Computed values

HfTaIr6 in No. 225 | r2SCAN | lattice parameter a: 7.844 Å | crystallographic density D_x: 20.82 g/cc | avg. NN distance r_NN: 2.773 Å